Compound, Case, Functional, Remark, "Arrhenius desorption energy E_des of the gaseous product, T = 250 °C [eV]", log10(k_des/s⁻¹) of the gaseous product at 250 °C
amorphous SiO2 surface with an OH density of 4.1 nm⁻², "reaction O-H* + Hf(NEtMe)4 → O-Hf(NEtMe)3* + HNEtMe (with further changes of bonds; Hf(NEtMe)4 = tetrakis(ethylmethylamido)hafnium), in-plane cell area 1.45 nm², pressure of the gas 10 Pa", transition-state theory on HSE06-D3(BJ)//r2SCAN+rVV10, not checked against measurements; an upper limit; one patch of a glass that a learned potential made; other bonds change too; the slab has a lower form, 1.17, 6.7
amorphous Si3N4 with 4.3 NH2 and 4.3 NH per nm², "reaction C5H7O2* + H2 → Hacac + H* at a full inhibitor layer of acetylacetone (enol) (bound by Hacac + NH2* → C5H7O2* + NH3; 3.4 per nm²), 1.16 nm² cell, gas at 10 Pa", transition-state theory on ωB97M-V//r2SCAN+rVV10, r2SCAN+rVV10 missed its lab check on layers' densities and losses; its edge-sharing tetrahedra may be unusually reactive; one patch of a glass that a learned potential made; the slab has a lower form, 0.67, 10.7